At the PBEsol (partly with r2SCAN force constants) + T-matrix and Boltzmann transport level, an arsenic interstitial defect in 4H-carborundum (4H polytype, +5 charge state, defect concentration 1×10²⁰ cm⁻³, free-carrier scattering neglected, directionally averaged) (remark: the same calculation in r2SCAN missed its lab check on dopants that give free carriers; the defect's scattering is probably a little low; from a small supercell, whose images affect the defect strongly) shows a lattice thermal conductivity at 300 K (free paths limited by boundaries to 20 nm) of 19.2 W/(m K), a lattice thermal conductivity at 300 K (free paths limited by boundaries to 100 nm) of 36.0 W/(m K) and a lattice thermal conductivity at 300 K (free paths limited by boundaries to 1000 nm) of 68.6 W/(m K).

According to HSE06 (partly with r2SCAN force constants) + T-matrix and Boltzmann transport, a scandium substitutional on gallium in rhombohedral IGZO (space group R3m) (ordered model, charge q = 0, n_def = 1×10²⁰ cm⁻³) (remark: the same calculation in r2SCAN missed its lab check; the real, disordered material conducts heat much less well) has a lattice thermal conductivity at 300 K (along c) of 17.5 W/(m K).

At the HSE06 (partly with r2SCAN force constants) + T-matrix and Boltzmann transport level, Mn on Ga's site in β-Ga2O3 (space group C2/m) (octahedral Ga site, charge +1, 3 unpaired electrons, no free-carrier scattering, 1e20 defects/cm³, averaged over directions) (remark: the same calculation in r2SCAN missed its lab check on dopants that give free carriers; the defect's scattering is probably a little low; leaves out scattering by the defect's spin or reorientation) shows a lattice thermal conductivity at 300 K (with only the defect's force-constant change) of 15.6 W/(m K).

At the HSE06 (partly with r2SCAN force constants) + T-matrix and Boltzmann transport level, a zinc interstitial defect in wurtzite gallium mononitride (uncharged defects at 1E20/cm3, mean over crystal directions) (remark: the same calculation in r2SCAN missed its lab check) shows a lattice thermal conductivity at 300 K (with only the defect's force-constant change, as if it had no mass) of 117 W/(m K).

According to r2SCAN + T-matrix and Boltzmann transport, a phosphorus interstitial defect in beta-trisilicon tetranitride (1×10²⁰ defects per cm³ in the +2 charge state, 1 unpaired spin each, without phonon-carrier scattering, isotropic average) (remark: this method missed its lab check on dopants that give free carriers; the defect's scattering is probably a little low; leaves out scattering by the defect's spin or reorientation; this method makes the pure crystal's conductivity far too high) has a lattice thermal conductivity at 300 K (with only the defect's force-constant change, as if it had no mass) of 126 W/(m K).